{"formula": "Cs2CoSe2", "sg": "Ibam", "xc": "PBEsol", "remark": "not the ground state", "cell length a [Å]": 7.316, "length of lattice vector b [Å]": 14.13, "c-axis length [Å]": 6.460, "calculated density [g/cm^3]": 4.801, "avg. NN distance r_NN [Å]": 2.852, "shortest center-to-vertex distance in the Co coordination polyhedron [Å]": 2.399}